First-principles data

Y6Ru5Ag (Immm, orthorhombic), 99Ru Mössbauer spectroscopy by r2SCAN => average isomer shift relative to Ru metal -0.18 mm/s
La2Ru4IrB4 (Fmmm, orthorhombic), 99Ru Mössbauer spectroscopy by r2SCAN => average isomer shift relative to Ru metal -0.14 mm/s
RuCl2F5 (P-1), 99Ru Mössbauer spectrum by r2SCAN+rVV10 => average isomer shift relative to Ru metal -0.13 mm/s
NbRu5Ga4 (P4/mmm), 99Ru Mössbauer spectrum by r2SCAN => average isomer shift relative to Ru metal -0.47 mm/s
Sc4MnRu3 (I4/mmm, tetragonal), 99Ru Mössbauer spectroscopy by r2SCAN => average isomer shift relative to Ru metal -0.10 mm/s
Sc2ZrRu3 (P4/mmm, tetragonal), 99Ru Mössbauer spectroscopy by r2SCAN => average isomer shift relative to Ru metal -0.10 mm/s
Nb2VRu9 (P4/mmm, tetragonal), 99Ru Mössbauer spectroscopy by r2SCAN => average isomer shift relative to Ru metal 0.06 mm/s
Ru4RhAl5 (P4/mmm, tetragonal), 99Ru Mössbauer spectroscopy by r2SCAN => average isomer shift relative to Ru metal -0.39 mm/s
Ba7Ru4O15Cl2 (R-3m), 99Ru Mössbauer spectrum by r2SCAN => average isomer shift relative to Ru metal -0.12 mm/s
HfTi4Ru5 (P4/mmm, tetragonal), 99Ru Mössbauer spectroscopy by r2SCAN => average isomer shift relative to Ru metal 0.00 mm/s
CoRu4Ga5 (P4/mmm, tetragonal), 99Ru Mössbauer spectroscopy by r2SCAN => average isomer shift relative to Ru metal -0.58 mm/s
Sc2Ru12Si7 (P-6, hexagonal), 99Ru Mössbauer spectroscopy by r2SCAN => average isomer shift relative to Ru metal -0.26 mm/s
Sc2Ru5GaB2 (P4/mbm, tetragonal), 99Ru Mössbauer spectroscopy by r2SCAN => average isomer shift relative to Ru metal -0.25 mm/s
Ba2NiRuO6 (R-3m, rhombohedral), 99Ru Mössbauer spectroscopy by r2SCAN => average isomer shift relative to Ru metal 0.22 mm/s
WRu7 (P-6m2), 99Ru Mössbauer spectrum by r2SCAN => average isomer shift relative to Ru metal 0.03 mm/s
Ba5Ru3O12 (Pnma, orthorhombic), 99Ru Mössbauer spectroscopy by r2SCAN => average isomer shift relative to Ru metal -0.02 mm/s
LaRu2 (P63/mmc, hexagonal), 99Ru Mössbauer spectroscopy by r2SCAN => average isomer shift relative to Ru metal 0.09 mm/s
V4WRu3 (Pmmm, orthorhombic), 99Ru Mössbauer spectroscopy by r2SCAN => average isomer shift relative to Ru metal 0.08 mm/s
Y3Ru4Ga4 (Immm), 99Ru Mössbauer spectrum by r2SCAN => average isomer shift relative to Ru metal -0.26 mm/s
Mg2Ru5GaP2 (P4/mbm, tetragonal), 99Ru Mössbauer spectroscopy by r2SCAN => average isomer shift relative to Ru metal -0.52 mm/s
La3Ru3Zn8 (Immm, orthorhombic), 99Ru Mössbauer spectroscopy by r2SCAN => average isomer shift relative to Ru metal -0.33 mm/s
Ta6NiRu5 (Immm, orthorhombic), 99Ru Mössbauer spectroscopy by r2SCAN => average isomer shift relative to Ru metal 0.07 mm/s
La6Ru3Bi (P21/m), 99Ru Mössbauer spectrum by r2SCAN => average isomer shift relative to Ru metal 0.33 mm/s
ZnRu2O6 (P321, trigonal), 99Ru Mössbauer spectroscopy by r2SCAN => average isomer shift relative to Ru metal -0.02 mm/s